Calculated properties

SCAN run on RuNbN2 (space group P3m1, trigonal), P = 3 GPa finished: density of states within about 0.2 eV of the Fermi level = 0.377 states/eV per atom, mean Fermi velocity = 5.618 10⁵ m/s
GGA-PBE run on PbSi3C2Ge2 (space group P3m1, trigonal) finished: density of states within about 0.2 eV of the Fermi level = 0.181 states/eV per atom
DFT-LDA run on W5Ni (space group Cmmm, orthorhombic), P = 7.5 GPa finished: density of states within about 0.2 eV of the Fermi level = 0.796 states/eV per atom
r²SCAN run on molybdenum finished: density of states within about 0.2 eV of the Fermi level = 0.575 states/eV per atom, mean Fermi velocity = 8.247 10⁵ m/s
GGA-PBE run on In3Ga2N3As2 (space group Imm2) finished: density of states within about 0.2 eV of the Fermi level = 0.123 states/eV per atom
GGA-PBEsol run on fluorite-type cobalt disilicide (space group Fm-3m, cubic), (001) in-plane biaxial strain of +3% finished: density of states within about 0.2 eV of the Fermi level = 0.360 states/eV per atom, mean Fermi velocity = 7.081 10⁵ m/s, energy relative to the unstrained cell = 15.99 meV/atom, mean in-plane stress, positive in tension = 6.876 GPa
rev-vdW-DF2 run on InScAsI (space group P-6m2, hexagonal), in the InGaAsI lattice (remark: doubtful) finished: density of states within about 0.2 eV of the Fermi level = 0.207 states/eV per atom
GGA-PBEsol run on NiAl (space group P213), on the lattice of PtAl finished: density of states within about 0.2 eV of the Fermi level = 0.374 states/eV per atom